Computed values

Compound	Space group	Case	Theory	Remark	Result
diamond cubic Si	Fd-3m	Te on Si's site, in its lowest form at each charge	DD-r2SCAN	-	relaxation volume (charge 0) 10.9 Å³; slope of the formation energy with tensile biaxial strain in the (001) plane (charge 0) -85 meV/%; slope of the formation energy with tensile strain under uniaxial stress along [110] (charge 0) -40 meV/%
IrNb	No. 51	-	r²SCAN	not checked against measurements; the lattice has imaginary phonons at 295 K in one or more functionals	ballistic conductance per area (across the (001) plane) 0.814 ×10¹⁵ S/m²; ballistic conductance per area (across the (100) plane) 0.697 ×10¹⁵ S/m²; ballistic conductance per area (across the (010) plane) 0.956 ×10¹⁵ S/m²; ballistic conductance per area (across the (110) plane) 0.966 ×10¹⁵ S/m²; ballistic conductance per area (across the (101) plane) 0.823 ×10¹⁵ S/m²; ballistic conductance per area (across the (011) plane) 0.995 ×10¹⁵ S/m²
low-density amorphous structure of InGaZnO4 at 5.53 grams per cubic centimetre	-	In atom (neighbours O at 2.02, 2.05, 2.13, 2.14 and 2.62 Å; nearest metal Zn at 3.08 Å; 2.41 Å from the defect) at an O vacancy (charge +2; the missing O was bonded to 3 In and 1 Zn; nearest metals In at 2.2 Å, In at 2.4 Å, In at 2.8 Å, In at 3.3 Å and Zn at 3.5 Å)	HSE06 ΔSCF on r2SCAN geometries	not checked against measurements; a learned potential made the glass; includes a lasting rearrangement of the glass; without the cell's charged background, about 0.2 eV higher per unit of positive charge	core-level In 3d binding-energy shift (relative to its element's mean in the defect-free film) 0.20 eV
Si–Cl pair (neutral atoms, isolated)	-	state: lowest found, energy reference: free atoms	scalar-relativistic CCSD(T)	not checked against measurements	interaction energy (0.9 Å apart) 101.8 eV; interaction energy (1 Å apart) 68.67 eV; interaction energy (1.1 Å apart) 44.40 eV; interaction energy (1.2 Å apart) 27.12 eV; interaction energy (1.3 Å apart) 15.40 eV; interaction energy (1.4 Å apart) 7.686 eV
Zr2Si (dizirconium silicide)	No. 140	V_Zr-V_Si divacancy	PBEsol + transition-state theory with r2SCAN vibrations	the same calculation in r2SCAN missed its lab check on diffusion in compounds; its lowest form is 2 × Si vacancy plus Si on Zr's site; a lower path may exist	log10 of the defect's own diffusion coefficient in cm²/s at 300 °C (in the basal plane) -16.1
SiH3(NiPr2) adsorbed on a free monolayer of WSe2	-	coverage 0.66 per nm², intact	HSE06-D3//r2SCAN+rVV10	not checked against measurements	adsorption energy (negative if bound) -0.79 eV
loss of one Cl atom from adsorbed SiClF3 to the Co/Si-terminated CoSi(100) surface, leaving SiF3* and Cl*	-	-	optB88-vdW//rev-vdW-DF2	the same calculation in rev-vdW-DF2 missed its lab check; DFT didn't follow the whole path	activation barrier from the adsorbed reactant 0.43 eV; energy of the transition state relative to the gas-phase reactant -0.05 eV
elementary step CCHCH(C)O* + * → CCHCHC* + O* on Ir(211)	-	-	harmonic transition-state theory on RPBE//rev-vdW-DF2	-	log10 of the forward rate constant in s⁻¹ (200 °C) 9.1; log10 of the forward rate constant in s⁻¹ (300 °C) 9.9; log10 of the forward rate constant in s⁻¹ (400 °C) 10.4; log10 of the backward rate constant in s⁻¹ (300 °C, per site at unit coverages) -3.0
gaseous 1-C6H12	-	name: 1-hexene	r2SCAN-D4//ωB97X-D3(BJ)	-	adiabatic ionization energy 8.82 eV
the reaction Al(CH3)2Cl* + TaF5* → Al(CH3)2ClF* + TaF4* on Al-terminated Al3Ta(110)	-	-	harmonic transition-state theory on rev-vdW-DF2	this method missed its lab check on barriers; further bonds break past the saddle	log10 of the forward rate constant in s⁻¹ (200 °C, per site at unit coverages) 9.6; log10 of the forward rate constant in s⁻¹ (300 °C, per site at unit coverages) 10.1; log10 of the forward rate constant in s⁻¹ (400 °C, per site at unit coverages) 10.5; log10 of the backward rate constant in s⁻¹ (300 °C, per site at unit coverages) 5.3
bare Mo(110) slab	-	reaction Ta(NtBu)(NMe2)3 → C10H26N4Ta* + H* (by C-H scission; Ta(NtBu)(NMe2)3 = (tert-butylimido)tris(dimethylamido)tantalum), 1.12 nm² supercell, gas pressure 10 Pa	transition-state theory on r2SCAN+rVV10	this method missed its lab check on sticking probabilities; crowded by its periodic images; with estimated vibrations	log10 of the net rate per site in s⁻¹, ignoring competing reactions (150 °C) 4.1; log10 of the net rate per site in s⁻¹, ignoring competing reactions (250 °C) 4.1; log10 of the net rate per site in s⁻¹, ignoring competing reactions (350 °C) 4.0; log10 of the net rate per site in s⁻¹, ignoring competing reactions (450 °C) 4.0
bare Ru(0001) slab	-	reaction Ru(tmm)(CO)3 → Ru(tmm)(CO)2* + CO* (Ru(tmm)(CO)3 = tricarbonyl(trimethylenemethane)ruthenium) at a full inhibitor layer of benzaldehyde (bound by benzaldehyde → C7H5O* + ½ H2; 2.5 per nm²), less one molecule per cell,, 1.57 nm² supercell, gas pressure 10 Pa	transition-state theory on optB88-vdW//r2SCAN+rVV10	not checked against measurements; from a constrained structure, not a true saddle; the inhibitors move aside, over an unknown barrier; the rate leaves out the wait in a deeper state, so may be far too fast; the top may be a constrained point on the way into the layer; with estimated vibrations	log10 of the net rate per site in s⁻¹, ignoring competing reactions (150 °C) 1.0; log10 of the net rate per site in s⁻¹, ignoring competing reactions (250 °C) 0.5; log10 of the net rate per site in s⁻¹, ignoring competing reactions (350 °C) 0.2